Calculated properties

Within r²SCAN+rVV10, charge-compensated Eu-doped tetragonal Hf0.5Zr0.5O2 (P42/nmc) with Eu on 12.5% of cation sites and vacancies on 3.12% of O sites (stress-free, one quasi-random Hf14Zr14Eu4O62 cell) (remark: the tetragonal cell is distorted, and is tetragonal only on average; nearer to cubic than to tetragonal) is found to have an effective coordination number of europium of 7.5, a mean bond length at Eu sites of 2.358 Å, an effective coordination number of hafnium of 6.7, a mean bond length at Hf sites of 2.132 Å, an effective coordination number of zirconium of 6.9 and a mean bond length at Zr sites of 2.167 Å.